[DFT-r2SCAN] Li₂BaMg₂Ge₂ (space group R3̄m, No. 166): magnitude of the Ba quadrupole coupling constant = 35.9 MHz, highest NQR transition frequency for Ba = 18.0 MHz, electric field gradient Vzz at Mg = -0.40 ×10²¹ V/m², η of the EFG at Mg = 0.00, magnitude of the Mg quadrupole coupling constant = 1.95 MHz, highest NQR transition frequency for Mg = 0.584 MHz
[DFT-r2SCAN] ZnPdO3 (space group R-3): magnitude of the O quadrupole coupling constant = 7.20 MHz, highest NQR transition frequency for O = 2.14 MHz
[DFT-r2SCAN] Li4Yb3Ge2N6 (space group C2/m): magnitude of the Ge quadrupole coupling constant = 51.6 MHz, highest NQR transition frequency for Ge = 7.98 MHz
[DFT-r2SCAN] Gd₂MgRhO₆ (space group P2₁/c, No. 14): magnitude of the Mg quadrupole coupling constant = 2.83 MHz, highest NQR transition frequency for Mg = 0.837 MHz, electric field gradient Vzz at Rh = -16.1 ×10²¹ V/m², η of the EFG at Rh = 0.20
[r²SCAN+U] CuZn2Ta2O8 (space group C2/c): magnitude of the Zn quadrupole coupling constant = 19.3 MHz, highest NQR transition frequency for Zn = 5.65 MHz, electric field gradient Vzz at Ta = 12.3 ×10²¹ V/m², η of the EFG at Ta = 0.55, magnitude of the Ta quadrupole coupling constant = 947 MHz, highest NQR transition frequency for Ta = 196 MHz
[DFT-r2SCAN] CuAuZn₄ (space group C2/m, No. 12): magnitude of the Zn quadrupole coupling constant = 12.1 MHz, highest NQR transition frequency for Zn = 3.61 MHz
[DFT-r2SCAN] TaRuSi (space group Pnma): magnitude of the Ru quadrupole coupling constant = 17.6 MHz, highest NQR transition frequency for Ru = 5.21 MHz, electric field gradient Vzz at Si = 1.18 ×10²¹ V/m², η of the EFG at Si = 0.08
[r²SCAN+rVV10] C₁₀H₁₈CoN₂O₈ (space group P2₁/c, No. 14): magnitude of the Co quadrupole coupling constant = 112 MHz, highest NQR transition frequency for Co = 23.1 MHz
[DFT-r2SCAN] Ba₂HfO₄ (space group I4/mmm, No. 139): magnitude of the Hf quadrupole coupling constant = 303 MHz, highest NQR transition frequency for Hf = 65.0 MHz
[DFT-r2SCAN] HfZrPt₄Zn₂ (space group P4/mmm, No. 123): magnitude of the Zr quadrupole coupling constant = 8.00 MHz, highest NQR transition frequency for Zr = 2.40 MHz
[DFT-r2SCAN] IrAsS (space group Pmn2₁, No. 31): magnitude of the S quadrupole coupling constant = 10.5 MHz, highest NQR transition frequency for S = 5.74 MHz
[DFT-r2SCAN] ScPd₃Au₃ (space group R3̄, No. 148): magnitude of the Pd quadrupole coupling constant = 69.5 MHz, highest NQR transition frequency for Pd = 19.4 MHz
[DFT-r2SCAN] ScHfZr₂ (space group R3m, No. 160): magnitude of the Hf quadrupole coupling constant = 1047 MHz, highest NQR transition frequency for Hf = 224 MHz
[r²SCAN+rVV10] Cs2CrTiS4 (space group Fddd): magnitude of the Cr quadrupole coupling constant = 13.8 MHz, highest NQR transition frequency for Cr = 7.85 MHz, electric field gradient Vzz at Ti = 3.88 ×10²¹ V/m², η of the EFG at Ti = 0.65, magnitude of the Ti quadrupole coupling constant = 23.2 MHz, highest NQR transition frequency for Ti = 4.74 MHz
[DFT-r2SCAN] Mg₂NiIn₂ (space group I4₁/amd, No. 141): magnitude of the Ni quadrupole coupling constant = 4.66 MHz, highest NQR transition frequency for Ni = 2.33 MHz, electric field gradient Vzz at In = -11.7 ×10²¹ V/m², η of the EFG at In = 0.09, magnitude of the In quadrupole coupling constant = 218 MHz, highest NQR transition frequency for In = 36.3 MHz
[DFT-r2SCAN] BaSbO3 (space group R-3): magnitude of the O quadrupole coupling constant = 6.18 MHz, highest NQR transition frequency for O = 1.85 MHz
[DFT-r2SCAN] SrGeO₃ (strontium germanate) (space group P2₁2₁2₁, No. 19): magnitude of the Ge quadrupole coupling constant = 62.5 MHz, highest NQR transition frequency for Ge = 9.75 MHz
[DFT-r2SCAN] CaRuO₄F (space group C2/m, No. 12): magnitude of the Ru quadrupole coupling constant = 159 MHz, highest NQR transition frequency for Ru = 47.6 MHz, electric field gradient Vzz at F = -1.26 ×10²¹ V/m², η of the EFG at F = 0.60
[DFT-r2SCAN] Mg2AlTaN4 (space group Pmn21): magnitude of the Al quadrupole coupling constant = 2.16 MHz, highest NQR transition frequency for Al = 0.603 MHz, electric field gradient Vzz at Ta = 15.4 ×10²¹ V/m², η of the EFG at Ta = 0.93, magnitude of the Ta quadrupole coupling constant = 1183 MHz, highest NQR transition frequency for Ta = 230 MHz
[r²SCAN+rVV10] K2Sc2NpSe6 (space group C2/m): magnitude of the Sc quadrupole coupling constant = 0.541 MHz, highest NQR transition frequency for Sc = 0.108 MHz
[DFT-r2SCAN] SrGe₂F₆ (space group C2/c, No. 15): magnitude of the Ge quadrupole coupling constant = 87.9 MHz, highest NQR transition frequency for Ge = 14.5 MHz
[DFT-r2SCAN] Sc2ZrZnC (space group P4/mmm): magnitude of the Zr quadrupole coupling constant = 103 MHz, highest NQR transition frequency for Zr = 30.9 MHz, electric field gradient Vzz at Zn = 0.19 ×10²¹ V/m², η of the EFG at Zn = 0.00, magnitude of the Zn quadrupole coupling constant = 0.548 MHz, highest NQR transition frequency for Zn = 0.164 MHz
[r²SCAN+rVV10] C₁₇H₁₂FNO (space group P1̄, No. 2): magnitude of the N quadrupole coupling constant = 3.42 MHz, highest NQR transition frequency for N = 2.91 MHz, electric field gradient Vzz at F = 27.2 ×10²¹ V/m², η of the EFG at F = 0.15
[DFT-r2SCAN] PdCuSb₄ (space group P2₁/c, No. 14): magnitude of the Cu quadrupole coupling constant = 5.28 MHz, highest NQR transition frequency for Cu = 2.67 MHz